Simulation summary

perovskite calcium titanium oxide [Pnma] by the study of doping limits (r2SCAN, against HSE06's band edges) => Fermi-level limit for hole doping, measured upward from the top of the valence band 1.29 eV, n-type doping limit below the CBM -1.00 eV